Compound, Symmetry, Functional, Energy of mixing from CuBr and AgBr in the F-43m structure [meV/atom]
CuAg3Br4, P-43m, HSE06 hybrid DFT, 4.129